Simulation summary

transition-state theory on r2SCAN+rVV10 (no better than guessing on published processes) run on bare TiN(100) vs. amorphous SiO₂ (4.1 OH nm⁻²), initial uptake of MoO2Br2 after the inhibitor butanethiol (100 Pa; a layer with a one-molecule gap in each cell wherever it stays), 10 Pa precursor partial pressure (remark: this method missed its lab check on sticking probabilities; first steps on ideal surfaces, not a film's selectivity; one patch of a glass that a learned potential made; the limits are for a further step that takes 1 s or no time; the slab has a lower form; this approach missed its lab check on selectivity; uptake on TiN(100) is rough) finished: lower end of the estimated range of log10 of the TiN(100) versus SiO₂ uptake-rate ratio at 250 °C = -1.6, lower end of the estimated range of log10 of the TiN(100) versus SiO₂ uptake-rate ratio at 400 °C = -1.2, lower end of the estimated range of log10 of the TiN(100) versus SiO₂ uptake-rate ratio at 550 °C = -2.3, upper bound on log10(r_TiN(100)/r_SiO₂) at 250 °C = 0.9, upper bound on log10(r_TiN(100)/r_SiO₂) at 400 °C = 0.7, upper bound on log10(r_TiN(100)/r_SiO₂) at 550 °C = 0.6